{"compound": "TiAuZnAl", "space_group": "P2/m", "method": "DFT-HSE06", "computed E_g [eV]": 0.00}
{"compound": "RbCu2I3", "space_group": "Pnma", "system": "(001) surface, 16.6 Å film", "method": "DFT-r2SCAN", "CBM depth below vacuum [eV]": 2.76}
{"compound": "magnesium silicide", "space_group": "Pnma, no. 62", "system": "(001)-oriented surface, 8.0 Å film", "expt.": "bulk Mg2Si (cubic, Fm-3m): band gap = 0.77 eV", "method": "optB86b-vdW", "computed E_g [eV]": 0.00}
{"compound": "Al1 Cu2 Y3", "space_group": "P4/mmm, no. 123", "system": "(110)-oriented surface, 9.7 Å film", "method": "DFT (LDA)", "electronic DOS in a window of about ±0.2 eV centered on the Fermi energy [states/eV per atom]": 0.946}
{"compound": "C1 Ta1 Ti3", "space_group": "C2/m, no. 12", "system": "F_{C}, 1 in 6", "method": "DFT-r2SCAN", "electronic DOS in a window of about ±0.4 eV centered on the Fermi energy [states/eV per atom]": 1.021}
{"compound": "ordered In0.5Al0.5P0.25As0.75", "space_group": "P-4m2, no. 115", "system": "Te_{P}, 1 in 4", "method": "DFT-HSE06", "computed largest energy gap near the Fermi level [eV]": 1.491, "computed HOMO-LUMO energy gap ΔE_HL [eV]": 0.000}
{"compound": "Ag2 Al1 Cu3", "system": "(001) slab, about 13 Å thick (on the ordered crystal's own axes), with Co for the outermost Ag", "method": "PBEsol+SOC", "electronic DOS in a window of about ±0.2 eV centered on the Fermi energy [states/eV per atom]": 0.676, "largest on-site spin moment [Bohr magnetons]": 1.458, "max. abs. orbital moment on a single atom [Bohr magnetons]": 0.127}
{"compound": "ordered In0.5Ga0.5S", "space_group": "I4/mcm, no. 140", "method": "DFT-r2SCAN", "average volume per atom [Å3/atom]": 23.5}
{"compound": "Sr2AuAg3Al4", "space_group": "P-4m2", "system": "neutral Ag-on-Al antisite (site 2 of 3), 30-atom cell", "method": "DFT-r2SCAN", "electronic DOS in a window of about ±0.4 eV centered on the Fermi energy [states/eV per atom]": 0.462}
{"compound": "langasite Ba3Fe3Si2TaO14", "system": "neutral V_{Si}, 46-atom cell, from the pure elements", "method": "DFT-r2SCAN", "remark": "not the ground state", "defect formation energy [eV]": 11.77}
{"compound": "Cd3 Li1 O4 Rb1", "space_group": "Cm, no. 8", "method": "DFT-PBEsol", "computed direct band gap [eV]": 0.775}
{"compound": "Te6 Zr5", "space_group": "P-3m1, no. 164", "method": "r2SCAN+SOC", "electronic DOS in a window of about ±0.4 eV centered on the Fermi energy [states/eV per atom]": 0.560}
{"compound": "Al5 Ni1 Pt3", "space_group": "P3m1, no. 156", "system": "Ga_{Al} (site 4 of 5), 1 in 20", "method": "DFT-PBEsol", "electronic DOS in a window of about ±0.4 eV centered on the Fermi energy [states/eV per atom]": 0.533}
{"compound": "Al1 Co1 Pt1 Ti1", "space_group": "R3m, no. 160", "method": "DFT-PBEsol", "largest on-site spin moment [Bohr magnetons]": 1.240}
{"compound": "MgAu2Ga", "space_group": "P63/mmc", "system": "In substituting for Ga, 1 in 8", "method": "DFT-PBEsol", "ΔE_sub [eV]": 0.27}
{"compound": "YbPtSb", "space_group": "F-43m", "system": "(110) surface, 9.2 Å film", "method": "DFT-PBEsol", "computed E_g [eV]": 0.00}